Formula, Symmetry, System, Theory, Remark, Result
reaction Co(acac)3(g) + AlH(CH3)2(g) → CoAl(s) + 11/5 CH2CCHCCH(g) + 6 CO(g) + 48/5 H2(g), -, acac: acetylacetonate, ωB97M(2) with measured sublimation enthalpies and rev-vdW-DF2's formation energy of the solid, the same calculation in ωB97M-V missed its lab check, enthalpy of reaction at 298 K 15.02 eV
gas-phase SnFI₂ fragmenting into SnI₂ and atomic fluorine, -, -, B2GP-PLYP-D3(BJ)//ωB97X-D3(BJ), not checked against measurements, bond dissociation energy D_0 3.06 eV
Si, -, "substitutional iron, charge -1, spin 5/2, about Td symmetry, nucleus: Si with 3 Si at 2.34 Å and 1 Fe at 2.39 Å, 2.39 Å from the atom with the most spin, mean of 4 alike", r2SCAN on HSE06 geometries, the isotropic part lacks core polarization, ²⁹Si isotropic hf coupling (A_xx + A_yy + A_zz)/3 -6.73 MHz; A_dip(²⁹Si) (A∥ = A_iso + 2A_dip) -3.03 MHz
a-HfO₂ with a surface OH coverage of 6.7 per nm², -, "methoxo(methyl)bis(methylcyclopentadienyl)hafnium adsorbed on a full inhibitor layer of acetylacetone (enol) (bound by Hacac + OH* → C5H7O2* + H2O; 3.3 per nm²), in-plane cell area 1.19 nm², pressure of the gas 10 Pa", transition-state theory on r2SCAN+rVV10, not checked against measurements; one patch of a glass that a learned potential made; with estimated vibrations, "log10(equilibrium coverage) of the molecularly adsorbed species at 250 °C, as a fraction of sites and with reactions neglected -8.6"
SiC, #216, "γ-line for a rigid shift of 1/2[1-10] on the (111) plane, shuffle set, p = 10×10²⁰ cm⁻³", HSE06 on r2SCAN geometries, not checked against measurements, unstable SFE with both in-plane and out-of-plane relaxation 3720 mJ/m²
CuAu-ordered GaAlAs2, P-4m2, "Ge on Al's site, an ordered alloy", r2SCAN, -, number of unpaired spins in charge state +1 0.0; number of unpaired spins in charge state 0 1
non-crystalline In–Ga–Zn oxide with [In]:[Ga]:[Zn] = 1:1:4, -, "Zn atom (bonded to 5 O; to 4 O without the defect; 2.40 Å from the defect) at interstitial H (charge -1; as a hydroxyl; nearest metals Zn at 2.4 Å, Zn at 2.4 Å, Ga at 3.1 Å, In at 3.4 Å and Ga at 3.4 Å)", r2SCAN, "such values missed their lab check; a learned potential made the glass; metals trap two of the electrons, and in HSE06 such forms are almost never as stable as charge +1", QCC C_Q for Zn-67 16.2 MHz; quadrupolar asymmetry 0.29
monoclinic ZrO₂, -, interstitial fluorine, DD-RSH-CAM, a lower state may be missing; the guest may have taken a host atom's site; a further charge may be stable; this method missed its lab check, highest stable charge state 3 e
"fluorinated rutile TiO₂(110) (5.2 terminal F/nm², 5.2 bridging F/nm²)", -, "etch step *TiF2 + *O + HF(g) + HF(g) → *TiF2-F + *O-H + HF(g) (HF splitting its H-F bond over TiF2 and O, with a second HF as the proton's relay), site with one Ti having initial d(Ti–O) = 1.86, 1.90, 1.90, 2.02 Å and d(Ti–F) = 1.97, 1.97 Å, cell area 1.15 nm²", rev-vdW-DF2//r2SCAN+rVV10, "not checked against measurements; a better way to the gas may need less; sensitive to the slab's thickness; the surface is metastable, as it has a lower form", overall barrier including desorption (largest rise from any state to a later one) 1.16 eV
transition state in the aqueous cleavage of the W-O bond of WO2(OH)-OWO2OH (a cluster model of WO3) by OH⁻, -, "2 further explicit waters, etchant at 1 mol/L, hydrolysis; at this point: W-O breaks", ωB97M-V/SMD//B3LYP-D4, -, Wiberg index of the scissile W–O bond to the leaving group 0.07; IAO partial charge of the central W 2.12 e; IAO-derived partial atomic charge on the O being displaced -0.82 e
MgO, #225, "γ-line for a rigid shift of 1/2[1-10] on the (110) plane, 2% biaxial compressive strain in the plane", PBEsol on r2SCAN geometries, not checked against measurements, unstable stacking fault energy γ_usf with relaxation only normal to the slip plane 1198 mJ/m²
substitutional Ag at the Al site 4.2 Å below the Al/Ni-terminated NiAl(110) surface, -, -, rev-vdW-DF2, -, vertical position of Ag above the clean surface's outermost atoms -4.15 Å; shift of Ag from its lattice site 0.02 Å; closest silver–nickel contact distance 2.61 Å; closest silver–aluminum contact distance 2.84 Å; Bader charge on Ag -0.46 e; maximal displacement magnitude among host atoms 0.15 Å